Calculated properties

When a Pt-on-Al substitution in sapphire (aluminum(III) oxide) (charge +1, atom: Al with 6 O at 1.82 to 2.06 Å, 2.7 Å from the defect) is calculated with r²SCAN ΔSCF (remark: such values missed their lab check, which had only other elements), the core-level Al 2p binding-energy shift (relative to the perfect crystal) is 0.77 eV, the initial-state part of the Al 2p shift (relative to the perfect crystal) is 0.82 eV and the final-state (screening) part of the Al 2p shift (relative to the perfect crystal) is -0.05 eV.
We ran r²SCAN ΔSCF on an O-on-N substitution neighboring a Si-on-Al substitution in 2H-aluminium nitride (charge 0, atom: Al with 1 O at 1.81 Å and 3 N at 1.89 to 1.91 Å, 1.8 Å from the defect) (remark: such values missed their lab check, which had only other elements) and found that its core-level Al 2p binding-energy shift (relative to the perfect crystal) is 0.19 eV, its initial-state part of the Al 2p shift (relative to the perfect crystal) is 0.22 eV and its final-state (screening) part of the Al 2p shift (relative to the perfect crystal) is -0.03 eV.